First-principles data

r2SCAN+D3(BJ) predicts that rhombohedral Al₃Ag₄ (R3m, no. 160) (remark: doubtful) has a DOS within ~0.2 eV of EF of 0.291 states/eV per atom. DFT-HSE06 gives a (100)-oriented film of Al₂Zn₂Ca (about 8 Å thick, with Ge for the outermost Al) an electron work function of 3.94 eV. DFT-r2SCAN gives As substituting for Te (next to 4 Ge and 2 Sn) in Sn3Ge3Se4Te2 (Cm) (12.5% As) a lattice parameter a of 18.28 Å, a unit-cell parameter b of 4.146 Å, a unit cell dimension c of 8.690 Å, an average distance from the impurity site to the 6 nearest atoms of 2.870 Å and a relative change in volume per atom of -2.372 %. DFT-HSE06 gives the (10-10) surface of Mg3NiIn3Ge2 (P-62m) (12.5 Å film) (remark: doubtful: it includes the strain energy of another functional's geometry) a specific surface energy of 0.59 J m-2. DFT-HSE06 gives tetragonal zinc phosphide a calculated largest spacing between adjacent energy levels near the Fermi level of 1.194 eV and a calculated electronic gap between occupied and empty levels of 1.194 eV. When it is measured, the band gap is 1.5 eV (300 K, direct). DFT-HSE06 gives Zr substituting for Sc (next to 6 Cl) in Sc7NiCl12 (R-3) (1 in 14) a calculated electronic gap between occupied and empty levels of 0.445 eV, a total spin moment ms of the cell of 3 μB and a maximum spin magnetic moment on a single atom of 1.219 μB. PET-OMat-S (machine-learned potential) predicts that tetragonal Ga₄RhLaSi₂ (P4/mmm, no. 123) has a formation energy per atom of -0.50 eV/atom. BEEF-vdW predicts that Ag2CuSnTe4 (I-42m) has a DOS within ~0.4 eV of EF of 0.461 states/eV per atom. DFT-PBEsol gives a neutral Cu-on-Ca antisite (16-fold site) in Ca3Pt7Cu2 (C2/m) (36-atom cell) a DOS within ~0.4 eV of EF of 0.550 states/eV per atom. PBEsol+SOC gives tetragonal Ni₂UAs₂ (P4/nmm, no. 129) a DOS within ~0.2 eV of EF of 1.473 states/eV per atom, a maximum spin magnetic moment on a single atom of 1.613 μB and a largest absolute orbital contribution to an atom's magnetic moment of 2.520 μB. MS0 gives a neutral Al interstitial in rhombohedral Al₄Pd₂RuLa (R3̄m, no. 166) (32-atom cell, from the pure elements) (remark: doubtful: it includes the strain energy of another functional's geometry) a ΔEf of 0.82 eV. rMS-RPBEl predicts that a (001)-oriented orthorhombic GaHg₂CsTe₄ surface (I222, no. 23) (18.9 Å film) (remark: doubtful: it includes the strain energy of another functional's geometry) has a specific surface energy of 0.02 J m-2. TASK gives substitutional Sb on the Hf site (next to 6 S) in a sheet of TiHf₂S₅Se (16.7% Sb) (remark: doubtful) an electron work function of 5.91 eV. DFT-r2SCAN gives Br substituting for Se in Ti3NSe (Cmcm) (1 in 6) a DOS within ~0.4 eV of EF of 0.607 states/eV per atom. AM05 predicts that tetragonal CdZnMg₂S₃Se (P4/mmm, no. 123) (remark: doubtful: the cell and its end members may not have kept one structure) has a Mg₂Cd₂S₃Se–Mg₂Zn₂S₃Se mixing energy (P4/mmm endmembers as reference) of 20.55 meV per atom. DFT-HSE06 gives a (001)-oriented tetragonal ScGdGe surface (I4/mmm, no. 139) (15.5 Å film) a DOS within ~0.2 eV of EF of 0.335 states/eV per atom, a spin polarization P close to the Fermi level of 40.10 % and a maximum spin magnetic moment on a single atom of 7.429 μB. DFT-HSE06 gives a (010)-oriented monoclinic Sc₆SiSe₃S₂ surface (C2/m, no. 12) (11.2 Å film) a calculated bandgap energy of 0.00 eV. DFT-r2SCAN predicts that a (100)-oriented tetragonal AlGa₃Ba surface (I4mm, no. 107) (6.8 Å film) has an average nearest-neighbor distance of 2.825 Å, an extent of the slab's atomic coordinates along the surface normal of 4.913 Å and a minimum distance between any two atoms of 2.633 Å. DFT-HSE06 gives a neutral Ag interstitial in tetragonal AgLa₅Mg₄ (P4/mmm, no. 123) (40-atom cell, from the pure elements) (remark: doubtful: it includes the strain energy of another functional's geometry) a ΔEf of 0.94 eV. DFT-PBEsol predicts that a (010)-oriented monoclinic Sn₂Ge₃Se₄Te surface (Cm, no. 8) (4.1 Å film) has an ionization energy of 4.81 eV. DFT-r2SCAN predicts that the (110) surface of Ni3AgAl4 (P4/mmm) (4.1 Å film) has a calculated bandgap energy of 0.00 eV. DFT-r2SCAN gives hexagonal ZnAuLa₂Si₂ (P6̄m2, no. 187) a calculated bandgap energy of 0.00 eV. r2SCAN+rVV10 predicts that a neutral O vacancy (1-fold site) in trigonal Re₂CoO₈ (P3̄, no. 147) (33-atom cell) has a DOS within ~0.4 eV of EF of 0.079 states/eV per atom, a spin polarization P close to the Fermi level of -62.31 %, a total spin moment ms of the cell of 9.001 μB and a maximum spin magnetic moment on a single atom of 2.683 μB. r2SCAN+rVV10 gives a neutral Mo interstitial in trigonal MoTaS₂Se₂ (P3m1, no. 156) (36-atom cell) (remark: doubtful: the cells may differ in a second way, such as a distortion that only some of them made, so their differences needn't come from the stated change) a largest host-atom relaxation distance of 2.037 Å.